Computed values

| crystal | symmetry | system | theory | remark | result |
|---|---|---|---|---|---|
| elementary step CH3CHC* + * → CH2CHC* + H* on Ir(100) | - | - | optB88-vdW//rev-vdW-DF2 | not checked against measurements | reaction energy at infinite separation of the adsorbed species -0.20 eV |
| gaseous W(CO)4(PMe3) | - | name: tetracarbonyl(trimethylphosphine)tungsten | ωB97M-V//ωB97X-D3(BJ) | not checked against measurements | IP_vert 7.20 eV; vertical electron affinity 1.32 eV; adiabatic electron affinity (AEA) 1.52 eV; vertical detachment energy of the anion 1.83 eV |
| H_i near the a-HfO2/a-In2O3 interface | - | 3.2 Å into the amorphous In2O3 from interface 1, bonded to 1 O at charge +1, bonded to 1 In at charge -1, Fermi level at the VBM of amorphous In2O3, against H2 molecules | HSE | one site in one model; includes a wider rearrangement of the stack; not checked against measurements | ΔH_f (q = 0) 3.26 eV |
| Hf monomer on Rh(100) | - | - | GGA-PBEsol | the same calculation in r2SCAN+rVV10 missed its lab check on barriers | minimum activation energy for surface diffusion by hopping 1.013 eV; exchange diffusion barrier with a surface atom 1.567 eV |
| zirconium trialuminide | I4/mmm | freestanding 5.38-nm-thick (001)-oriented thin film, D023 structure, 37 atomic layers, both faces Al-terminated and cut 2.14 Å above the next Al/Zr layer, 300 K, current along [010], by projection on atomic spheres | r²SCAN | - | fraction of the ballistic conductance carried by layer 7 from the top (Al) 1.2 %; fraction of the ballistic conductance carried by layer 8 from the top (Al) 0.7 %; fraction of the ballistic conductance carried by layer 9 from the top (Zr) 5.4 %; fraction of the ballistic conductance carried by layer 10 from the top (Al) 1.2 %; fraction of the ballistic conductance carried by layer 11 from the top (Zr) 5.5 %; fraction of the ballistic conductance carried by layer 12 from the top (Al) 0.6 % |
| aqueous etching of the Ge-Ge bond of a corner Ge(OH)-Ge on a ten-atom germanium cage capped with H (a cluster model of a (111) germanium face) by OH⁻ | - | 3 further explicit waters, etchant at 1 mol/L, direct path with no adduct | PBE0-D3(BJ)/SMD//B3LYP-D4 | this method missed its lab check; ωB97M-V's barriers for Ge and SiGe are far above those from measured etch rates | activation free energy at 25 °C (largest rise from the reactants or any earlier minimum) 92.5 kJ/mol; per-bond log10 TST rate (rate in s⁻¹) for 1 M etchant at T = 25 °C -3.4 |
| slab model of the monoclinic Hf0.5Zr0.5O2 (-111) surface (P21/c, free-standing, 6 cation layers) | - | Hf and Zr in alternate planes, 2×1 cell, bare, doped with 1 Si for Hf per 88 Å² cell, dopants in the middle layers | r2SCAN+rVV10 | not checked against measurements | energy of solution of silicon from α-cristobalite, releasing monoclinic HfO2 2.214 eV per Si; magnitude of the change in the vacuum-level step ΔE_vac due to doping 0.19 eV |
| Mg diffusion along the Σ5 (210)[001] symmetric tilt grain boundary in bcc Mo | - | - | GGA-PBEsol | the same calculation in r2SCAN missed its lab check | segregation energy relative to the most stable site in bulk Mo (negative = favourable) -0.53 eV |
| Al(CH3)2Cl(a) → Al(CH3)Cl(a) + CH3(a) on Al-terminated Al3Ta(110) with 3.6 adsorbed N(CH3)2 per nm² | - | 1.4 nm² cell | r2SCAN+rVV10//rev-vdW-DF2 | the same calculation in rev-vdW-DF2 missed its lab check on clean surfaces' barriers; the layer rearranges into a higher form than its reference, and a lower one may exist; the clean surface was searched harder than the layer; the clean surface's value is doubtful | difference in gas-referenced transition-state energy between the covered and clean surfaces (covered − clean) 0.97 eV |
| added cobalt atom in amorphous SiO2 of low density | - | charge +1, Fermi level at mid-gap, mean over cells' lowest sites | PBEsol on r2SCAN geometries | not checked against measurements; the glass is a bond-switching model | incorporation energy with respect to bulk Co 3.60 eV; solution energy with a gas-phase Co atom as reference -2.22 eV |
| alpha-cristobalite SiO2 (101) surface carrying 4.9 × 10¹⁴ single silanols/cm² | - | band of the C-H stretch of CH bonded to two C and Ru (5 modes per cell) at the reacting site before the step O-Ru(C5H5)* + HCOOH → O-Ru(O2CH)* + CpH (earlier: RuCp2 binds at O-H and loses Cp as CpH), 1.6 nm² cell | rev-vdW-DF2 | - | average length of the bonds undergoing the stretching vibration 1.090 angstrom |
| unsupported 6-cation-layer (010) slab cleaved from ferroelectric o-HfO2 (Pca21) | - | polar axis c, 2×1 cell, bare, doped with 1 Ti for Hf per 53 Å² cell, dopants in the second cation layer at the face with the higher vacuum level before doping | r2SCAN+rVV10 | not checked against measurements | mean doping-induced bond-vector change in cation layer 1 from the face with the higher pre-doping vacuum level 0.08 angstrom; mean doping-induced bond-vector change in cation layer 2 from the face with the higher pre-doping vacuum level 0.11 angstrom; mean doping-induced bond-vector change in cation layer 3 from the face with the higher pre-doping vacuum level 0.07 angstrom; mean doping-induced bond-vector change in cation layer 4 from the face with the higher pre-doping vacuum level 0.02 angstrom; mean doping-induced bond-vector change in cation layer 5 from the face with the higher pre-doping vacuum level 0.01 angstrom; mean doping-induced bond-vector change in cation layer 6 from the face with the higher pre-doping vacuum level 0.01 angstrom |
| In-vacancy defect near the Al2O3–In0.5Ga0.5As(001) (cation-terminated) interface | - | 9.3 Å into the In0.5Ga0.5As from interface 2, the lower cation-terminated (001) face of In0.5Ga0.5As against Al2O3, at a site bonded to 4 As | HSE | one site in one model; one charge is only metastable; the defect moves or rebonds away from this site; this method missed its lab check; includes rebonding | trap energy E_T − E_v in In0.5Ga0.5As band-edge reference, vertical transition +2 → +1 0.65 eV; ionic relaxation energy in charge state +1 after a vertical transition from charge state +2 0.84 eV; total mass-weighted displacement, +2/+1 33.4 amu^½ Å |
| amorphous mixed oxide of indium, gallium and zinc in the atomic proportions 2:3:1 | - | In atom (with a share of the trapped electrons; neighbours O at 2.12, 2.19, 2.23 and 2.45 Å; nearest metal In at 2.75 Å; 2.91 Å from the defect) at interstitial H (charge -1; as a hydroxyl; nearest metals Ga at 2.5 Å, In at 2.7 Å, Ga at 2.9 Å, In at 2.9 Å and Ga at 3.1 Å) | HSE06 ΔSCF on r2SCAN geometries | not checked against measurements; a learned potential made the glass; metals trap two of the electrons, and in HSE06 such forms are almost never as stable as charge +1; without the cell's charged background, about 0.2 eV higher per unit of positive charge | In 3d BE shift vs. mean In BE of the defect-free film -0.74 eV |
| the reaction AlF3* → AlF2* + F* on Pt(111) | - | - | harmonic transition-state theory on r2SCAN+rVV10//rev-vdW-DF2 | the same calculation in rev-vdW-DF2 missed its lab check on barriers | lg(k_fwd/s⁻¹) at 200 °C -0.4; lg(k_fwd/s⁻¹) at 300 °C 1.9; lg(k_fwd/s⁻¹) at 400 °C 3.5; log10 of the reverse rate constant in s⁻¹ at 300 °C, per site at unit coverages 11.9; log₁₀ of the surface reaction probability per collision from the gas phase at 300 °C -2.2 |
| Sn/Zn(0001) (single adatom, B step, triangular microfacet) | - | - | r2SCAN+rVV10 | - | nearest-neighbour distance to Zn at the foot of the step 2.74 angstrom; Bader atomic charge at the step foot 0.11 e; magnitude of the Hirshfeld spin moment at the step's foot 0.00 μ_B |